Simulation summary

Task: estimate the r2SCAN+D3(BJ)-ATM result for a neutral H interstitial defect (H_i) in rhodium bismuth sulfide (Rh3Bi2S2) (I2_13) (28-atom host supercell, chemical potentials taken from the elemental phases).
Answer: ΔEf 0.4 eV

Q: What does optB88-vdW give for an ordered Hf0.5Zr0.5B2(11-20) slab (P6/mmm) (thickness t = 4.7 Å)?
A: The workfunction is 4.4 eV.

Q: What does DFT (r2SCAN) give for a neutral Se vacancy (next to 2 Cr and 1 Se) in CrAuSe4 (P2/m) (24-atom cell)?
A: The net spin magnetization integrated over the cell is 0.002 μB and the largest local magnetic moment (spin contribution) is 3.033 μB.

Q: What does DFT (PBEsol) give for a neutral Ni antisite on the Co site (Ni_Co) (next to 6 Co and 6 Ni) in Co7Ni2 intermetallic (P-31m) (cell size N_atoms = 27)?
A: The density of states N(E) averaged over approximately EF ± 0.4 eV is 1.100 states/eV per atom, the spin polarization P close to the Fermi level is -60.49 %, the net spin magnetization integrated over the cell is 37.2 μB and the largest local magnetic moment (spin contribution) is 1.730 μB.